PBE0-D3(BJ)/SMD//B3LYP-D4 run on aqueous Si(OH)₃-N(CH₃)₂ + F⁻ reaction (Si–N cleavage, SiCN cluster model), 1 M etchant, 3 more waters treated explicitly, associative channel (remark: this method missed its lab check; the change with temperature is unreliable; ωB97M-V's Si-N barriers are far below those from measured etch rates) finished: log10 of the Eyring rate per bond in s⁻¹ (80 °C, 1 mol/L of etchant) = 3.0
DFT (PBEsol) run on amorphous SiO₂ with a surface OH density of 4.1 nm⁻², band of the O-H stretch of OH bonded to Si (one mode per cell) at the reacting site before the step O-H* + SiMe3(OEt) → O-SiMe3* + EtOH, 1.5 nm² supercell (remark: not checked against measurements; one small patch, and a learned potential made the glass) finished: infrared intensity (per cell, field normal to the surface) = 4.7 km/mol
DFT (r2SCAN) run on interstitial H in amorphous In-Ga-Zn oxide (In:Ga:Zn = 1:4:1), charge +1, as a hydroxyl whose O is bonded to Ga at 1.85 Å, In at 2.11 Å, with the next O 1.55 Å from H (remark: a learned potential made the glass; this method's wavenumbers just missed their lab check) finished: harmonic O-H stretch wavenumber = 2662 cm-1, O-H bond length = 1.020 Å, Bader charge of H = 0.63 e
r²SCAN+rVV10 run on fluorinated monoclinic HfO₂(-111) surface (18.3 F/nm²), F atom (bonded to C; one of 6 alike) of intact adsorbed hexafluoroacetylacetone (enol), surface coverage 0.76 nm⁻² (remark: the surface is metastable, as it has a lower form; a bond of the surface opens) finished: bond length F-C = 1.33 Å, height above the adsorbate-free surface's top heavy atom = 2.2 Å
r²SCAN-D4//ωB97X-D3(BJ) run on an intermediate of the gas-phase ligand exchange Pt(CH2CHCH2)2 + AlCl3 → Pt(CH2CHCH2)Cl + Al(CH2CHCH2)Cl2, singlet, with both the old and the new bonds (remark: not checked against measurements) finished: enthalpy at 298 K relative to the separated reactants = -100.8 kJ/mol
r²SCAN+rVV10 run on In substituting for Ti at the head-to-tail 90° (101) domain wall in tetragonal PbTiO₃, charge state -1, defect at fractional coordinates (0.5, 0.5, 0.5) of the nonpolar parent cell, one defect per 89 Å² of domain wall (remark: not checked against measurements; the periodic cell distorts the wall's potential step; uncorrected for its images' field, which can attract the wall) finished: binding energy to the wall (positive if they attract) = 0.128 eV, size of its energy difference between the two domains = 0.000 eV
DFT (r2SCAN) run on an O vacancy near the interface of amorphous SiO2 on amorphous InGaZnO4 (model 2), 3.0 Å into the amorphous SiO2 from interface 2, at a site bonded to 2 Si (remark: one site in one model; a nearby site is lower; a lower state of another sort isn't counted; the same calculation in HSE06 missed its lab check) finished: effective correlation energy U (charge +1) = -1.49 eV
ωB97M-V//r²SCAN+rVV10 run on (3 NH₂ + 1 NH₃) per 4 top Al atoms on AlN(0001), reaction N-H* + HfCp(NMe2)3 → N-Hf(NMe2)3* + CpH (HfCp(NMe2)3 = (cyclopentadienyl)tris(dimethylamido)hafnium), 1.00 nm² surface unit cell (remark: not checked against measurements; the polar slab has an unscreened field) finished: reaction energy (from the separated reactants to the separated products, with the surface annealed) = 0.32 eV
r²SCAN ΔSCF on HSE06 geometries run on all-amorphous HfO₂-on-In₂O₃ stack, O atom (bonded to 3 In at 2.05 to 2.16 Å; 2.5 Å from the defect's centre; 2.7 Å into the amorphous In2O3 from the interface) at an O vacancy with added NH (charge +2; 1.3 Å into the amorphous In2O3 from the interface) in a stack (remark: atoms' shifts narrowly missed their lab check; one small model of the interface; includes a wider rearrangement of the stack) finished: core-level O 1s binding-energy shift (relative to the mean line inside the amorphous In2O3 without the defect) = 0.04 eV
r²SCAN + a Boltzmann size-effect model run on Al₂NiSc (space group Cmcm), (001) surface orientation, in-plane transport direction orthogonal to [100], no grain boundaries, purely diffuse surface scattering (remark: not checked against measurements; its bulk resistivity comes from a calculation that missed its lab check) finished: square-wire resistivity at 295 K (5 nm wide) = 39.2 μΩ cm, square-wire resistivity at 295 K (10 nm wide) = 30.8 μΩ cm, square-wire resistivity at 295 K (20 nm wide) = 26.1 μΩ cm
DFT (r2SCAN) run on amorphous In-Zn mixed oxide with a molar In-to-Zn ratio of 2:1, O atom (bonded to 2 In and 1 Zn; 3.81 Å from the defect) at an O vacancy holding two H (charge 0; as two H on metals; the missing O was bonded to 2 In and 2 Zn; nearest metals In at 2.1 Å, Zn at 2.2 Å, Zn at 2.3 Å, In at 2.3 Å and Zn at 3.3 Å) (remark: not checked against measurements; a learned potential made the glass; with the core hole its sign may differ) finished: initial-state O 1s binding-energy shift (relative to its element's mean in the defect-free film) = -0.32 eV, initial-state O 1s binding-energy shift (relative to the same atom without the defect) = 0.04 eV
optB88-vdW//rev-vdW-DF2 run on atomic bromine adsorbed as a layer on Si-terminated tetragonal MoSi₂(112), 1.24 nm² surface supercell (remark: not checked against measurements; the surface itself rearranges; may be far too high, as forms that rebuild the surface were set aside) finished: mean formation energy per adsorbate (10.5 per nm², against Br2(g)) = -1.19 eV